DFT results

Formula & Space group & System & Method & Result \\
\hline
Pt2Ni3 & C2/m & (001) surface, 12.4 Å film & PBEsol & average nearest-neighbor distance ⟨d_NN⟩ 2.498 angstrom; slab thickness between the outermost nuclei 11.24 angstrom; minimum interatomic distance 2.452 angstrom \\
CoNiB2 & Amm2 & (010) surface, 7.2 Å thick film & PBEsol & average nearest-neighbor distance ⟨d_NN⟩ 1.916 angstrom; slab thickness between the outermost nuclei 5.682 angstrom; minimum interatomic distance 1.751 angstrom \\
ordered Cd0.4Zn0.6S0.6Se0.4 & R3m & (11-20) surface, 4.0 Å thick film & PBEsol & average nearest-neighbor distance ⟨d_NN⟩ 2.311 angstrom; slab thickness between the outermost nuclei 2.545 angstrom; minimum interatomic distance 2.239 angstrom \\
wurtzite AlAs & P63mc & (10-10) surface, 7.0 Å thick film & PBE & average nearest-neighbor distance ⟨d_NN⟩ 2.429 angstrom; slab thickness between the outermost nuclei 5.193 angstrom; minimum interatomic distance 2.386 angstrom \\
Ba3Cd2As4 & C2/m & (010) surface, 9.3 Å thick film & PBE & average nearest-neighbor distance ⟨d_NN⟩ 2.805 angstrom; slab thickness between the outermost nuclei 7.348 angstrom; minimum interatomic distance 2.449 angstrom \\
ordered Sn2.5Ge2.5H2 & - & free-standing 2D crystal, Cl substituted for the outermost H atoms & PBE & average nearest-neighbor distance ⟨d_NN⟩ 2.439 angstrom; vertical height h between the lowest and highest atoms 13.04 angstrom; d_NN between a substituted site and the rest of the film 2.179 angstrom \\
YAl2N3 & Cmc21 & (110) surface, 5.0 Å thick film & PBEsol & average nearest-neighbor distance ⟨d_NN⟩ 1.898 angstrom; slab thickness between the outermost nuclei 3.826 angstrom; minimum interatomic distance 1.832 angstrom \\
Sb2InP3 & P-6m2 & (11-20) surface, 6.9 Å film & PBEsol & average nearest-neighbor distance ⟨d_NN⟩ 2.501 angstrom; slab thickness between the outermost nuclei 4.655 angstrom; minimum interatomic distance 2.304 angstrom \\
LaSe & - & thin film exposing the (001) face, t ≈ 9 Å, outermost La atoms replaced with Lu & PBE & average nearest-neighbor distance ⟨d_NN⟩ 2.869 angstrom; vertical height h between the lowest and highest atoms 6.272 angstrom; d_NN between a substituted site and the rest of the film 2.662 angstrom \\
CaSi & - & thin film exposing the (001) face, t ≈ 8 Å, outermost Ca atoms replaced with Y & PBEsol & average nearest-neighbor distance ⟨d_NN⟩ 2.725 angstrom; vertical height h between the lowest and highest atoms 5.961 angstrom; d_NN between a substituted site and the rest of the film 2.984 angstrom \\
ordered In0.5Ga0.5As & P3m1 & (11-20) surface, 8.3 Å thick film & r2SCAN & average nearest-neighbor distance ⟨d_NN⟩ 2.496 angstrom; slab thickness between the outermost nuclei 7.071 angstrom; minimum interatomic distance 2.394 angstrom \\
TiTaSi4 & Pmma & (100) surface, 7.1 Å thick film & LDA & average nearest-neighbor distance ⟨d_NN⟩ 2.449 angstrom; slab thickness between the outermost nuclei 5.641 angstrom; minimum interatomic distance 2.336 angstrom \\
MoSeTe & P63mc & free-standing 2D crystal, 2-layer stack & rev-vdW-DF2 & average nearest-neighbor distance ⟨d_NN⟩ 2.610 angstrom; vertical height h between the lowest and highest atoms 10.26 angstrom; average interlayer spacing 6.770 angstrom \\
CoNiSi & Pnma & (010) surface, 3.6 Å film & PBEsol & average nearest-neighbor distance ⟨d_NN⟩ 2.301 angstrom; slab thickness between the outermost nuclei 2.329 angstrom; minimum interatomic distance 2.255 angstrom \\
GaAl4P5 & R3m & (11-20) surface, 7.7 Å film & PBEsol & average nearest-neighbor distance ⟨d_NN⟩ 2.334 angstrom; slab thickness between the outermost nuclei 6.228 angstrom; minimum interatomic distance 2.319 angstrom \\
ordered Ga0.5Al0.5As & P3m1 & (11-20) surface, 4.0 Å thick film & PBEsol & average nearest-neighbor distance ⟨d_NN⟩ 2.407 angstrom; slab thickness between the outermost nuclei 2.486 angstrom; minimum interatomic distance 2.404 angstrom \\
r-BN & R3m & free-standing 2D crystal, 5-layer stack & rev-vdW-DF2 & average nearest-neighbor distance ⟨d_NN⟩ 1.449 angstrom; vertical height h between the lowest and highest atoms 13.06 angstrom; average interlayer spacing 3.264 angstrom \\
PdAg2ZnAl4 & Amm2 & (010) surface, 4.5 Å thick film & PBEsol & average nearest-neighbor distance ⟨d_NN⟩ 2.574 angstrom; slab thickness between the outermost nuclei 2.927 angstrom; minimum interatomic distance 2.481 angstrom \\
half-Heusler LiZnN & - & (110) surface, 10.4 Å thick film & PBE & average nearest-neighbor distance ⟨d_NN⟩ 2.069 angstrom; slab thickness between the outermost nuclei 9.466 angstrom; minimum interatomic distance 2.016 angstrom \\
CoFe & - & (001) film, about 8 Å thick ({110} on the underlying cubic axes), with Mn for the outermost Fe & PBEsol & average nearest-neighbor distance ⟨d_NN⟩ 2.405 angstrom; vertical height h between the lowest and highest atoms 5.890 angstrom; d_NN between a substituted site and the rest of the film 2.405 angstrom \\
In2AlAs2Sb & Imm2 & (100) surface, 4.4 Å thick film & r2SCAN & average nearest-neighbor distance ⟨d_NN⟩ 2.540 angstrom; slab thickness between the outermost nuclei 2.899 angstrom; minimum interatomic distance 2.389 angstrom \\
ordered GaP0.5As0.25Sb0.25 & R3m & (11-20) surface, 8.1 Å thick film & PBE & average nearest-neighbor distance ⟨d_NN⟩ 2.418 angstrom; slab thickness between the outermost nuclei 7.354 angstrom; minimum interatomic distance 2.352 angstrom \\
Ga2Se2Te & R-3m & free-standing 2D crystal, 1 ML & rev-vdW-DF2 & average nearest-neighbor distance ⟨d_NN⟩ 2.611 angstrom; vertical height h between the lowest and highest atoms 6.556 angstrom; lattice parameter along the a axis 3.791 angstrom \\
LiMg2 & P-3m1 & (10-10) surface, 8.2 Å thick film & PBEsol & average nearest-neighbor distance ⟨d_NN⟩ 3.026 angstrom; slab thickness between the outermost nuclei 6.195 angstrom; minimum interatomic distance 2.960 angstrom \\